C11H15LaO10 (P-1) by r2SCAN+rVV10 → electron effective mass at 20° from [10−1] 4.5 m₀, electron effective mass at 4° from [101] 8.1 m₀